Computed values

ZrTi₂InC (No. 123) | PET-OMat-S (machine-learned potential) | lowest optical phonon at the zone centre (negative if imaginary): 123.2 cm⁻¹
RuPdZnGa (No. 47) | TPSS | density of states within about 0.2 eV of the Fermi level: 0.382 states/eV per atom | mean Fermi velocity: 5.101 10⁵ m/s
CsAlH₄ (No. 216) | GGA-PBEsol | volume: 19.8 Å³ per atom
AlZrTa (No. 67) | GGA-PBEsol | bulk modulus: 122 GPa
Zr₂TiVN₄ (No. 156) | vdW-DF3-opt2 | energy of formation: -1.63 eV per atom
δ-WN (P-6m2), +2.25% shear strain between [0001] and [1-100] | r²SCAN | density of states within about 0.2 eV of the Fermi level: 0.496 states/eV per atom | mean Fermi velocity: 7.257 10⁵ m/s | energy relative to the unstrained cell: 1.967 meV/atom | shear stress: 2.812 GPa
ordered Ta₁.₅Nb₀.₅Mo (No. 123) | HSE | bulk modulus: 222 GPa
InGaAs2O8 (Immm) | GGA-PBEsol | hole mass (harmonic mean over directions): 1.396 m_e | shear modulus (Hill average): 89.11 GPa | Young's modulus (Hill average): 230.8 GPa | highest zone-centre vibration of the computed cell: 788.7 cm⁻¹ | energy of mixing from GaAsO4 and InAsO4 in the Cmmm structure: 20.44 meV/atom | Poisson's ratio (Hill average): 0.295